Computed values

Within LDA, MoZrSi$_{4}$ (P2, monoclinic) (+0.8% [001] uniaxial strain) is found to have a volume of 14 Å³/atom.
Within LDA, Lu2GaAlO6 (C2/m) is found to have a volume of 11 Å³/atom.